At the PET-OMat-S (machine-learned potential) level, ordered Sn₀.₃₇₅Si₀.₁₂₅Ge₀.₅ [#8] (+1.5% uniaxial strain along [001]) shows a minimum optical phonon frequency ω_min at the Γ point (imaginary modes negative) of 36.57 1/cm.
At the PBEsol level, SrLaCu2Sb2 [P-3m1] shows a minimum optical phonon frequency ω_min at the Γ point (imaginary modes negative) of 75.96 1/cm, a phonon-limited in-plane resistivity ρab at 300 K of 43.51 uOhm cm, a ρc (phonon-limited, 300 K) of 252.1 uOhm cm, an electron-phonon coupling constant λ of 0.289 and an electron mean free path (EMFP) at 300 K of 5.482 nm.
At the PET-OMat-S (machine-learned potential) level, LaZr₃ [#187] shows a minimum optical phonon frequency ω_min at the Γ point (imaginary modes negative) of 39.12 1/cm.
According to LDA, H₆IrPbRb [#216] has a minimum optical phonon frequency ω_min at the Γ point (imaginary modes negative) of 46.71 1/cm.
According to PBEsol, AgBa₂Sb [#160] has a minimum optical phonon frequency ω_min at the Γ point (imaginary modes negative) of 49.85 1/cm.
At the PET-OMat-S (machine-learned potential) level, K₆O₂S [#162] shows a minimum optical phonon frequency ω_min at the Γ point (imaginary modes negative) of 53.38 1/cm.
According to PET-OMat-S (machine-learned potential), SnCd2Te3 [Ama2] has a minimum optical phonon frequency ω_min at the Γ point (imaginary modes negative) of 19.54 1/cm.
At the PET-MAD-S 1.6+D3(BJ) (machine-learned potential) level, YZnPO [R-3m] (+4.5% shear strain between [1-100] and [11-20]) shows a minimum optical phonon frequency ω_min at the Γ point (imaginary modes negative) of 88.97 1/cm.
According to r2SCAN, Bi₄Li₆LuY [#12] has a minimum optical phonon frequency ω_min at the Γ point (imaginary modes negative) of 45.22 1/cm.
At the HSEsol level, B20 NiSi shows a minimum optical phonon frequency ω_min at the Γ point (imaginary modes negative) of 110.5 1/cm.
According to PBEsol, TaTi2Si3C6 [P3m1] has a minimum optical phonon frequency ω_min at the Γ point (imaginary modes negative) of 48.85 1/cm.
According to PBEsol, Br₄I₂Li₂Te [#87] has a minimum optical phonon frequency ω_min at the Γ point (imaginary modes negative) of -29.71 1/cm.